Simulation summary

| Compound | Symmetry | Theory | Result |
|---|---|---|---|
| Ba2NiO4 | I4/mmm | r²SCAN+U | interband contribution to ε2 at 3 eV 2.6; interband contribution to ε2 at 5 eV 0.65 |
| GaMgPd3 | Cmcm | r²SCAN | interband contribution to ε2 at 0.5 eV 63; interband contribution to ε2 at 0.75 eV 29; interband contribution to ε2 at 1 eV 19; interband contribution to ε2 at 1.25 eV 15; interband contribution to ε2 at 1.5 eV 11; interband contribution to ε2 at 2 eV 7.8 |
| Ho5S7 | C2/m | r²SCAN | interband contribution to ε2 at 3 eV 0.46; interband contribution to ε2 at 5 eV 8.4 |
| Al9Mg2Y | R-3m | r²SCAN | interband contribution to ε2 at 0.5 eV 142; interband contribution to ε2 at 0.75 eV 116; interband contribution to ε2 at 1 eV 74; interband contribution to ε2 at 1.25 eV 49; interband contribution to ε2 at 1.5 eV 37; interband contribution to ε2 at 2 eV 31 |
| NbSnTa | I4mm | r²SCAN | interband contribution to ε2 at 0.5 eV 8.6; interband contribution to ε2 at 0.75 eV 33; interband contribution to ε2 at 1 eV 34; interband contribution to ε2 at 1.25 eV 33; interband contribution to ε2 at 1.5 eV 28; interband contribution to ε2 at 2 eV 24 |
| cobalt(II) telluride | P6_3/mmc | r²SCAN | interband contribution to ε2 at 3 eV 11; interband contribution to ε2 at 5 eV 12 |
| Pd2Sr2Zn3 | C2/m | r²SCAN | interband contribution to ε2 at 0.5 eV 61; interband contribution to ε2 at 0.75 eV 61; interband contribution to ε2 at 1 eV 43; interband contribution to ε2 at 1.25 eV 25; interband contribution to ε2 at 1.5 eV 16; interband contribution to ε2 at 2 eV 8.2 |
| Al8HfMn4 | I4/mmm | r²SCAN | interband contribution to ε2 at 3 eV 13; interband contribution to ε2 at 5 eV 12 |
| Ba2MgAg4Al3 | P-4m2 | r²SCAN | interband contribution to ε2 at 3 eV 5.5; interband contribution to ε2 at 5 eV 4.5 |
| GaRh4SiZn2 | P4/mmm | r²SCAN | interband contribution to ε2 at 0.5 eV 13; interband contribution to ε2 at 0.75 eV 14; interband contribution to ε2 at 1 eV 17; interband contribution to ε2 at 1.25 eV 22; interband contribution to ε2 at 1.5 eV 21; interband contribution to ε2 at 2 eV 18 |
| AsHf2 | Pnma | r²SCAN | interband contribution to ε2 at 3 eV 14; interband contribution to ε2 at 5 eV 11 |
| Ga2RuY2 | C2/m | r²SCAN | interband contribution to ε2 at 3 eV 11; interband contribution to ε2 at 5 eV 7.4 |
| Au2SrTe2 | P-3m1 | r²SCAN+rVV10 | interband contribution to ε2 at 3 eV 11; interband contribution to ε2 at 5 eV 7.2 |
| Zr2TaPt | P4/mmm | r²SCAN | interband contribution to ε2 at 0.5 eV 53; interband contribution to ε2 at 0.75 eV 54; interband contribution to ε2 at 1 eV 44; interband contribution to ε2 at 1.25 eV 35; interband contribution to ε2 at 1.5 eV 29; interband contribution to ε2 at 2 eV 23 |
| Al2LaPd | Cmcm | r²SCAN | interband contribution to ε2 at 0.5 eV 43; interband contribution to ε2 at 0.75 eV 41; interband contribution to ε2 at 1 eV 36; interband contribution to ε2 at 1.25 eV 26; interband contribution to ε2 at 1.5 eV 19; interband contribution to ε2 at 2 eV 13 |
| Y6PtZn5 | Cmmm | r²SCAN | interband contribution to ε2 at 0.5 eV 44; interband contribution to ε2 at 0.75 eV 32; interband contribution to ε2 at 1 eV 27; interband contribution to ε2 at 1.25 eV 22; interband contribution to ε2 at 1.5 eV 18; interband contribution to ε2 at 2 eV 15 |
| GeTe5Y6 | C2/m | r²SCAN+rVV10 | interband contribution to ε2 at 0.5 eV 37; interband contribution to ε2 at 0.75 eV 23; interband contribution to ε2 at 1 eV 8.2; interband contribution to ε2 at 1.25 eV 4.1; interband contribution to ε2 at 1.5 eV 2.9; interband contribution to ε2 at 2 eV 4.0 |
| Mo5Sc | C2/m | r²SCAN | interband contribution to ε2 at 0.5 eV 90; interband contribution to ε2 at 0.75 eV 64; interband contribution to ε2 at 1 eV 46; interband contribution to ε2 at 1.25 eV 40; interband contribution to ε2 at 1.5 eV 38; interband contribution to ε2 at 2 eV 33 |
| AuCoSb2 | P-3m1 | r²SCAN | interband contribution to ε2 at 3 eV 20; interband contribution to ε2 at 5 eV 7.1 |
| CNiTa3 | Cmcm | r²SCAN | interband contribution to ε2 at 0.5 eV 59; interband contribution to ε2 at 0.75 eV 48; interband contribution to ε2 at 1 eV 32; interband contribution to ε2 at 1.25 eV 24; interband contribution to ε2 at 1.5 eV 27; interband contribution to ε2 at 2 eV 23 |
| AlPd8Sb2 | Immm | r²SCAN | interband contribution to ε2 at 0.5 eV 54; interband contribution to ε2 at 0.75 eV 44; interband contribution to ε2 at 1 eV 40; interband contribution to ε2 at 1.25 eV 34; interband contribution to ε2 at 1.5 eV 27; interband contribution to ε2 at 2 eV 18 |
| PS5Sc5 | C2/m | r²SCAN | interband contribution to ε2 at 0.5 eV 4.0; interband contribution to ε2 at 0.75 eV 7.9; interband contribution to ε2 at 1 eV 8.3; interband contribution to ε2 at 1.25 eV 4.0; interband contribution to ε2 at 1.5 eV 2.1; interband contribution to ε2 at 2 eV 1.3 |
| Mn4O12YZn3 | Im-3 | r²SCAN+U | interband contribution to ε2 at 3 eV 3.3; interband contribution to ε2 at 5 eV 5.1 |
| CaNb2Ru3 | P4/mmm | r²SCAN | interband contribution to ε2 at 3 eV 22; interband contribution to ε2 at 5 eV 14 |